Relaxed structures from a DFT study of the As vacancy at the Ga core of the perfect 60° dislocation in GaAs (F-43m)

They can include metastable forms and reference structures, such as a clean host or a free molecule. Learned potentials proposed many of the starting structures, and made any amorphous part.

The defect in the dipole's cell (As287Ga288), relaxed in r2SCAN:
575
Lattice="18.9511 -19.7375 -0.8986 22.6495 19.7375 0.508 0 0 16.0337" pbc="T T T"
As 24.87 -0.389 -0.203
Ga 27.103 0.542 -0.196
As 23.038 -3.684 0.015
Ga 18.338 -2.879 -0.004
Ga 25.349 -2.828 0.025
Ga 23.191 -6.151 0.141
As 16.098 -3.756 0.081
As 20.628 -16.863 0.203
Ga 23.012 -16.026 0.201
As 23.184 -13.557 0.231
As 25.607 -10.267 0.23
Ga 20.928 -9.445 0.217
As 20.882 -6.981 0.159
As 27.96 -6.904 0.209
Ga 16.261 -6.201 0.217
As 30.338 -3.411 0.19
Ga 16.079 -16.041 0.26
As 16.264 -13.585 0.315
Ga 25.55 -12.76 0.25
Ga 18.569 -12.743 0.256
As 18.623 -10.284 0.26
Ga 27.953 -9.426 0.274
Ga 30.299 -5.968 0.278
Ga 14.045 -9.501 0.374
As 14.003 -7.072 0.38
Ga 11.642 -3.015 0.408
As 11.134 -0.64 0.385
As 11.758 -10.325 0.495
Ga 32.861 -2.713 0.483
Ga 9.474 -6.373 0.613
As 7.162 -7.057 0.721
As 9.47 -3.99 0.741
As 40.411 -0.438 0.656
As 33.419 -0.287 0.736
Ga 35.839 0.443 0.691
Ga 31.667 3.87 0.737
As 36.41 2.869 0.832
Ga 5.169 -2.86 0.872
Ga 34.394 6.993 0.932
Ga 1.184 0.436 1.041
As 32.082 6.274 1.012
As 5.705 -0.442 1.067
Ga 8.132 0.331 1.067
As 8.819 2.745 1.137
Ga 27.618 7.011 1.247
Ga 29.817 10.272 1.158
Ga 11.358 3.455 1.27
As 11.316 6.007 1.254
Ga 13.654 6.928 1.335
As 27.542 9.446 1.267
As 13.658 9.45 1.281
Ga 25.338 13.575 1.339
As 18.415 6.151 1.422
As 25.343 6.174 1.381
Ga 20.724 6.977 1.421
As 20.676 9.44 1.385
Ga 16.004 10.276 1.354
Ga 22.982 10.274 1.361
As 23.031 12.732 1.381
As 16.063 12.765 1.355
Ga 18.424 13.559 1.395
As 25.505 16.031 1.416
As 16.265 2.836 1.475
As 23.272 2.865 1.537
Ga 18.574 3.685 1.513
Ga 25.535 3.726 1.482
As 18.615 16.023 1.451
Ga 20.989 16.86 1.459
As 14.446 -0.541 1.551
Ga 16.68 0.386 1.674
As 21.373 -0.434 1.761
As 28.399 -0.175 1.814
Ga 23.636 0.422 1.754
As 19.523 -3.712 2.022
Ga 21.803 -2.876 1.987
As 26.65 -3.582 2.069
Ga 14.929 -2.93 2.067
Ga 28.999 -2.63 2.119
As 17.171 -16.887 2.244
Ga 19.513 -16.025 2.212
Ga 22.035 -12.728 2.234
As 22.097 -10.258 2.223
Ga 24.43 -9.432 2.222
As 17.42 -7.011 2.221
As 24.408 -6.949 2.16
Ga 19.7 -6.167 2.154
Ga 26.738 -6.081 2.186
Ga 30.029 1.644 2.244
As 19.703 -13.565 2.253
Ga 15.165 -12.725 2.326
As 29.119 -10.311 2.296
Ga 17.477 -9.458 2.266
As 31.476 -6.875 2.309
As 15.192 -10.292 2.363
Ga 12.863 -6.275 2.401
As 12.745 -3.859 2.39
Ga 10.622 -9.548 2.524
Ga 33.853 -6.107 2.451
As 34.001 -3.622 2.494
As 10.607 -7.144 2.587
Ga 36.435 -2.858 2.558
Ga 6.075 -6.215 2.748
As 36.935 -0.426 2.671
Ga 39.321 0.415 2.664
Ga 32.347 0.847 2.675
Ga 8.459 -3.097 2.787
As 32.95 3.2 2.788
Ga 35.294 3.832 2.78
As 6.158 -3.782 2.851
As 35.519 6.235 2.923
As 2.264 -0.421 3.037
Ga 30.976 7.053 3.048
As 9.045 -0.729 3.094
Ga 4.643 0.434 3.069
As 5.196 2.863 3.1
Ga 7.649 3.623 3.135
As 30.953 9.466 3.129
Ga 28.825 3.613 3.171
As 7.758 6.116 3.16
As 28.757 6.094 3.186
Ga 10.139 6.896 3.237
As 12.672 2.707 3.314
Ga 12.489 10.33 3.262
Ga 26.412 10.277 3.277
As 26.433 12.719 3.325
Ga 13.146 0.237 3.435
Ga 14.996 3.638 3.434
As 14.884 6.124 3.363
As 21.896 6.154 3.432
Ga 17.214 6.966 3.41
Ga 24.18 6.993 3.378
As 17.183 9.444 3.368
As 24.122 9.445 3.357
Ga 19.514 10.261 3.387
As 19.574 12.728 3.397
Ga 21.903 13.56 3.393
Ga 24.431 16.881 3.433
As 19.79 2.859 3.541
As 26.564 2.905 3.544
Ga 22.076 3.698 3.521
As 22.096 16.019 3.453
As 17.904 -0.442 3.725
Ga 20.169 0.41 3.726
Ga 27.018 0.49 3.723
As 24.807 -0.447 3.805
As 23.017 -3.712 4.021
Ga 18.338 -2.878 4.003
Ga 25.324 -2.869 4.028
Ga 23.181 -6.172 4.147
As 16.098 -3.752 4.09
As 20.629 -16.865 4.205
Ga 16.035 -16.042 4.229
Ga 23.012 -16.025 4.206
As 23.184 -13.557 4.237
As 25.607 -10.267 4.236
Ga 20.922 -9.455 4.224
As 20.872 -6.994 4.166
As 27.961 -6.903 4.214
Ga 16.265 -6.194 4.224
As 30.336 -3.407 4.195
As 16.253 -13.587 4.315
Ga 25.55 -12.76 4.256
Ga 18.562 -12.748 4.26
As 18.616 -10.29 4.265
Ga 27.954 -9.425 4.278
Ga 30.3 -5.966 4.277
Ga 14.06 -9.484 4.384
As 14.008 -7.06 4.389
Ga 11.642 -3.02 4.414
As 11.134 -0.646 4.393
As 11.776 -10.292 4.511
Ga 32.853 -2.687 4.476
Ga 9.472 -6.382 4.618
As 33.38 -0.24 4.639
As 7.161 -7.072 4.722
As 9.469 -3.997 4.747
As 40.412 -0.439 4.655
Ga 35.816 0.461 4.652
As 36.341 2.89 4.762
Ga 5.17 -2.861 4.879
Ga 1.185 0.434 5.044
Ga 32.077 3.958 4.966
Ga 34.421 7.039 4.956
As 5.706 -0.443 5.075
Ga 8.133 0.332 5.075
As 8.82 2.745 5.145
As 32.112 6.35 5.057
Ga 27.603 6.975 5.199
As 27.54 9.42 5.245
Ga 29.814 10.252 5.154
As 29.849 3.126 5.314
Ga 11.362 3.455 5.279
As 11.317 6.007 5.263
Ga 13.657 6.928 5.343
As 13.66 9.45 5.288
Ga 25.338 13.575 5.343
As 18.414 6.151 5.431
As 25.32 6.177 5.388
Ga 20.724 6.976 5.43
As 20.676 9.439 5.393
Ga 16.006 10.275 5.362
Ga 22.982 10.272 5.365
As 23.032 12.731 5.388
As 16.064 12.765 5.358
Ga 18.425 13.558 5.402
As 25.505 16.03 5.422
As 16.265 2.836 5.483
Ga 18.572 3.685 5.521
Ga 25.428 3.737 5.512
As 18.616 16.023 5.454
Ga 20.989 16.859 5.464
As 14.447 -0.538 5.56
As 23.198 2.852 5.57
Ga 16.68 0.387 5.683
As 21.362 -0.444 5.775
As 28.261 -0.354 5.803
Ga 23.621 0.414 5.768
As 19.518 -3.717 6.03
Ga 21.798 -2.884 5.996
As 26.605 -3.655 6.077
Ga 14.931 -2.925 6.076
Ga 28.949 -2.751 6.135
As 17.149 -16.88 6.22
Ga 19.499 -16.028 6.204
Ga 22.029 -12.736 6.24
As 22.088 -10.27 6.231
Ga 24.42 -9.452 6.23
As 17.418 -7.014 6.229
As 24.388 -6.977 6.168
Ga 19.698 -6.173 6.162
Ga 26.716 -6.131 6.196
Ga 30.245 0.912 6.159
As 19.697 -13.569 6.257
Ga 15.168 -12.733 6.337
As 29.118 -10.31 6.302
Ga 17.478 -9.462 6.275
As 31.476 -6.874 6.312
As 15.194 -10.298 6.372
Ga 12.869 -6.263 6.411
Ga 33.852 -6.101 6.449
As 12.747 -3.85 6.401
Ga 10.636 -9.523 6.539
As 34.006 -3.612 6.481
As 10.613 -7.124 6.6
Ga 36.439 -2.849 6.556
As 36.925 -0.412 6.641
Ga 39.315 0.421 6.654
Ga 6.078 -6.221 6.751
Ga 8.461 -3.099 6.793
Ga 32.561 0.711 6.782
Ga 35.434 3.784 6.84
As 6.16 -3.786 6.856
As 33.15 3.076 6.932
As 35.529 6.207 6.934
As 2.264 -0.422 7.043
As 9.046 -0.729 7.101
Ga 4.641 0.435 7.074
As 5.194 2.864 7.107
Ga 7.647 3.623 7.142
Ga 30.994 7.11 7.089
As 30.963 9.513 7.147
As 7.757 6.116 7.167
Ga 10.138 6.897 7.244
As 12.678 2.711 7.325
Ga 28.733 3.921 7.303
As 28.711 6.319 7.255
Ga 12.489 10.331 7.268
Ga 26.412 10.268 7.268
As 26.434 12.714 7.324
Ga 13.149 0.24 7.445
Ga 15.005 3.64 7.448
As 14.887 6.125 7.374
As 21.893 6.155 7.445
Ga 17.218 6.965 7.422
Ga 24.175 7.001 7.395
As 17.186 9.444 7.376
As 24.12 9.449 7.366
Ga 19.518 10.26 7.398
As 19.575 12.728 7.405
Ga 21.905 13.558 7.401
Ga 24.432 16.879 7.44
As 26.582 2.907 7.52
As 22.096 16.019 7.46
As 19.767 2.854 7.564
Ga 22.04 3.698 7.555
As 17.899 -0.445 7.736
Ga 20.163 0.406 7.74
As 24.822 -0.436 7.814
Ga 27.047 0.488 7.766
As 23.015 -3.71 8.032
Ga 18.337 -2.88 8.013
Ga 25.324 -2.872 8.037
As 16.097 -3.752 8.099
As 20.617 -16.862 8.205
Ga 23.004 -16.028 8.21
As 23.181 -13.56 8.245
As 25.604 -10.274 8.246
Ga 20.925 -9.454 8.233
As 20.872 -6.992 8.176
As 27.958 -6.918 8.224
Ga 16.267 -6.194 8.234
Ga 23.181 -6.173 8.157
As 30.337 -3.432 8.207
Ga 16.11 -16.04 8.258
As 16.268 -13.584 8.327
Ga 25.548 -12.765 8.265
Ga 18.571 -12.744 8.27
As 18.62 -10.287 8.275
Ga 27.952 -9.436 8.288
Ga 30.301 -5.985 8.289
Ga 14.066 -9.482 8.392
As 14.01 -7.058 8.398
Ga 11.644 -3.012 8.426
As 11.134 -0.638 8.402
As 11.784 -10.292 8.519
Ga 32.88 -2.743 8.495
Ga 9.475 -6.369 8.631
As 7.164 -7.052 8.736
As 40.405 -0.432 8.653
As 33.521 -0.33 8.728
Ga 35.916 0.437 8.688
As 9.472 -3.986 8.758
As 36.454 2.863 8.818
Ga 5.169 -2.86 8.883
Ga 1.179 0.436 9.047
Ga 32.138 3.962 8.979
Ga 34.441 7.038 8.961
As 5.703 -0.441 9.081
Ga 8.131 0.332 9.082
As 32.131 6.351 9.066
As 8.818 2.746 9.152
As 29.906 3.121 9.244
Ga 29.819 10.276 9.175
Ga 11.36 3.456 9.286
As 11.316 6.008 9.27
Ga 27.562 7.086 9.273
As 13.659 9.451 9.295
As 27.524 9.501 9.282
Ga 25.341 13.567 9.35
As 18.42 6.153 9.446
As 25.32 6.182 9.402
Ga 13.656 6.929 9.351
Ga 20.73 6.976 9.448
As 20.68 9.44 9.406
Ga 16.005 10.278 9.366
Ga 22.987 10.273 9.382
As 23.033 12.732 9.398
As 16.063 12.769 9.36
Ga 18.424 13.563 9.407
As 25.506 16.026 9.429
As 16.273 2.84 9.504
Ga 25.452 3.735 9.519
As 18.616 16.03 9.456
Ga 20.99 16.865 9.47
As 14.449 -0.535 9.57
As 23.217 2.855 9.579
Ga 18.584 3.687 9.553
Ga 16.683 0.39 9.696
As 21.367 -0.44 9.784
As 28.274 -0.358 9.824
Ga 23.628 0.414 9.78
As 19.519 -3.714 10.04
Ga 21.798 -2.881 10.007
As 26.606 -3.655 10.085
Ga 14.934 -2.923 10.086
Ga 28.953 -2.767 10.143
Ga 30.274 0.896 10.102
Ga 19.52 -16.027 10.226
As 22.089 -10.268 10.241
Ga 24.421 -9.451 10.24
As 17.42 -7.012 10.238
As 24.388 -6.976 10.178
Ga 19.7 -6.17 10.172
Ga 26.717 -6.134 10.204
As 17.184 -16.885 10.257
As 19.702 -13.567 10.269
Ga 15.177 -12.732 10.347
Ga 22.033 -12.735 10.251
As 29.117 -10.315 10.313
Ga 17.482 -9.46 10.285
As 31.476 -6.885 10.325
As 15.199 -10.296 10.381
Ga 12.873 -6.261 10.42
As 12.749 -3.847 10.41
Ga 10.642 -9.521 10.546
Ga 33.856 -6.124 10.465
As 34.018 -3.644 10.507
As 10.616 -7.122 10.607
Ga 36.451 -2.865 10.573
As 36.975 -0.435 10.684
Ga 39.347 0.416 10.679
Ga 6.075 -6.204 10.762
Ga 8.46 -3.091 10.803
Ga 32.588 0.713 10.769
Ga 35.472 3.785 10.847
As 6.158 -3.773 10.866
As 33.193 3.07 10.934
As 35.539 6.208 10.944
As 9.046 -0.724 11.11
As 2.256 -0.419 11.05
Ga 4.636 0.433 11.083
As 5.188 2.863 11.114
Ga 7.643 3.621 11.149
Ga 31.01 7.106 11.104
As 7.755 6.113 11.176
As 30.971 9.511 11.155
As 12.672 2.712 11.333
Ga 28.776 3.919 11.258
As 28.726 6.321 11.251
Ga 10.137 6.894 11.253
Ga 12.488 10.323 11.279
Ga 26.406 10.293 11.315
As 26.432 12.732 11.349
As 14.885 6.128 11.382
Ga 17.215 6.971 11.431
Ga 24.187 6.993 11.419
As 17.183 9.45 11.384
As 24.125 9.446 11.384
Ga 19.515 10.266 11.405
As 19.573 12.734 11.412
Ga 21.904 13.564 11.409
Ga 24.431 16.88 11.447
Ga 13.147 0.242 11.452
As 26.625 2.912 11.525
Ga 14.996 3.641 11.456
As 21.905 6.155 11.464
As 22.094 16.025 11.468
As 19.821 2.866 11.59
Ga 22.118 3.7 11.6
As 17.91 -0.437 11.746
As 24.83 -0.43 11.822
Ga 20.177 0.415 11.754
Ga 27.058 0.49 11.788
As 23.019 -3.704 12.041
Ga 18.342 -2.873 12.023
Ga 25.328 -2.866 12.048
As 16.103 -3.748 12.108
As 20.628 -16.864 12.227
Ga 23.011 -16.028 12.225
Ga 20.925 -9.452 12.243
As 20.874 -6.989 12.185
As 27.958 -6.916 12.234
Ga 16.27 -6.191 12.243
Ga 23.182 -6.168 12.166
As 30.339 -3.433 12.216
Ga 16.104 -16.042 12.278
As 16.269 -13.586 12.34
As 23.183 -13.559 12.256
Ga 25.549 -12.764 12.275
Ga 18.572 -12.744 12.281
As 18.62 -10.286 12.286
As 25.605 -10.272 12.255
Ga 27.952 -9.434 12.298
Ga 30.302 -5.986 12.299
Ga 14.068 -9.482 12.4
As 14.014 -7.057 12.407
Ga 11.644 -3.011 12.434
As 11.134 -0.637 12.411
As 11.787 -10.293 12.525
Ga 32.882 -2.746 12.503
Ga 9.477 -6.367 12.637
As 7.163 -7.043 12.74
As 40.412 -0.435 12.684
As 33.518 -0.334 12.727
Ga 35.913 0.436 12.699
As 9.472 -3.985 12.765
As 36.444 2.863 12.846
Ga 5.168 -2.858 12.897
Ga 32.165 3.93 12.967
Ga 34.432 7.035 12.966
As 5.701 -0.44 13.091
Ga 8.129 0.332 13.092
Ga 1.185 0.435 13.066
As 32.131 6.334 13.081
As 8.815 2.746 13.161
As 29.926 3.129 13.216
Ga 29.818 10.289 13.174
Ga 11.357 3.455 13.296
As 11.315 6.007 13.28
Ga 27.603 7.04 13.299
As 13.658 9.45 13.307
As 27.542 9.47 13.301
As 25.352 6.176 13.424
Ga 13.654 6.929 13.361
As 20.676 9.444 13.412
Ga 16.005 10.275 13.38
Ga 22.982 10.277 13.39
As 23.03 12.736 13.406
As 16.064 12.763 13.38
Ga 18.425 13.559 13.421
Ga 25.337 13.579 13.369
As 25.503 16.035 13.442
As 16.267 2.84 13.503
Ga 18.575 3.687 13.546
As 18.417 6.154 13.45
Ga 20.727 6.981 13.455
As 18.618 16.025 13.477
Ga 20.992 16.863 13.484
As 14.449 -0.535 13.576
As 23.355 2.884 13.629
Ga 25.649 3.742 13.618
Ga 16.681 0.39 13.701
As 21.389 -0.422 13.794
As 28.268 -0.351 13.839
Ga 23.655 0.434 13.797
As 19.529 -3.706 14.049
Ga 21.809 -2.866 14.017
Ga 30.279 0.9 14.033
As 26.61 -3.647 14.095
Ga 14.934 -2.922 14.093
Ga 28.955 -2.752 14.147
Ga 19.514 -16.027 14.24
Ga 24.422 -9.447 14.248
As 17.423 -7.01 14.248
As 24.391 -6.97 14.187
Ga 19.703 -6.163 14.182
Ga 26.718 -6.125 14.213
As 17.173 -16.884 14.278
As 19.702 -13.567 14.28
Ga 22.033 -12.734 14.26
As 22.091 -10.266 14.25
As 29.118 -10.31 14.323
Ga 17.48 -9.459 14.295
As 31.475 -6.876 14.339
Ga 15.17 -12.733 14.357
As 15.195 -10.298 14.391
Ga 12.874 -6.258 14.427
As 12.75 -3.846 14.418
Ga 10.647 -9.512 14.549
Ga 33.854 -6.113 14.479
As 34.01 -3.629 14.527
As 10.62 -7.115 14.615
Ga 36.442 -2.858 14.587
As 36.94 -0.424 14.715
Ga 39.325 0.418 14.698
Ga 6.075 -6.213 14.774
Ga 8.46 -3.095 14.812
Ga 32.569 0.713 14.756
As 6.158 -3.78 14.876
Ga 35.436 3.785 14.872
As 35.531 6.205 14.948
As 33.155 3.063 14.962
As 9.045 -0.727 15.118
As 2.263 -0.419 15.065
Ga 4.642 0.435 15.095
As 5.194 2.864 15.127
Ga 30.997 7.163 15.101
Ga 7.646 3.623 15.16
As 7.756 6.116 15.186
As 30.974 9.551 15.154
As 12.672 2.709 15.34
As 28.777 6.242 15.268
Ga 10.137 6.897 15.263
Ga 12.488 10.33 15.289
Ga 26.412 10.28 15.318
As 14.883 6.126 15.39
Ga 17.214 6.968 15.437
Ga 24.188 6.997 15.421
As 17.183 9.446 15.395
As 24.123 9.448 15.386
Ga 19.514 10.263 15.414
As 19.573 12.73 15.424
As 26.433 12.722 15.356
Ga 21.903 13.562 15.42
Ga 13.147 0.239 15.46
Ga 14.996 3.639 15.461
Ga 29.328 3.847 15.549
As 21.902 6.155 15.462
As 22.095 16.021 15.48
Ga 24.43 16.883 15.461
As 19.796 2.861 15.572
As 26.96 2.988 15.642
Ga 22.083 3.697 15.564
As 17.904 -0.443 15.751
Ga 20.17 0.412 15.753
